Calculated properties

CuW2N3 (P-3m1)
functional: DFT (r2SCAN)
volume: 10.7 Å³/atom

Zn8Ni8B (I4/mmm, tetragonal)
functional: DFT (r2SCAN)
density: 8.52 g/cm³
energy above competing phases: 63 meV/atom
cohesive energy: 3.42 eV/atom
states at Fermi level: 0.33 per eV per atom